Calculated properties

The (10-1) face of Fe6Ga2Al in C2/m was studied in r²SCAN, where its electron work function equals 3.9 eV.

Within r²SCAN, the (102) face of GdFe2Ge2 in I4/mmm is found to have an electron work function of 3.7 eV.

The (011) face of Ti4SiC2 in Cmcm was studied in r²SCAN, where its electron work function equals 4.1 eV.

Within GGA-PBEsol, the (101) surface of V2BC in Cmcm is found to have an electron work function of 4.5 eV.

The (111) face of L12 YAl3 in Pm-3m was studied in r²SCAN, where its electron work function equals 4.1 eV.

The (101) face of La4Co in I4_1/amd (ISPIN = 1) was studied in r²SCAN+rVV10, where its electron work function equals 2.9 eV.

Within r²SCAN, the (101) face of TiRhSi in Pnma is found to have an electron work function of 4.1 eV.

Within r²SCAN, the (30-1) face of Li5Mg2Ag5 in C2/m is found to have an electron work function of 3.6 eV.

Within r²SCAN+rVV10, the (111) face of SrPt2 in Fd-3m is found to have an electron work function of 2.8 eV.

The (010) face of Sc5Ge4 in Pnma was studied in GGA-PBEsol, where its electron work function equals 4.8 eV.

Within GGA-PBEsol, the (110) surface of TiNiSb in F-43m (no spin) is found to have an electron work function of 4.4 eV.

Within r²SCAN, the (221) face of HoNiCu4 in Cmmm (ISPIN = 1) is found to have an electron work function of 3.9 eV.